We ran B3LYP-D4/C-PCM on the aqueous cleavage of the Si-Si bond of Si(OH)3-SiH2SiH3 (a cluster model of silicon) by water (3 further explicit waters, in pure water, associative path) (remark: this method missed its lab check) and found that its Gibbs free energy at 25 °C of the upper point relative to the lower point (points taken from the ωB97M-V barrier) is 102.2 kJ/mol.
When the oxygen adatom on the (211) face of rhodium with a pre-existing adlayer of 1.7 2,4-pentanedionate ligands per nm² (1.78 nm² cell, acac: acetylacetonate) is calculated with r²SCAN+rVV10//rev-vdW-DF2 (remark: the same calculation in rev-vdW-DF2 missed its lab check on clean surfaces; the slab's lower magnetic state isn't used; the clean surface's cell may differ in width), the change in adsorption energy relative to the clean surface (positive = weaker binding) is -0.01 eV.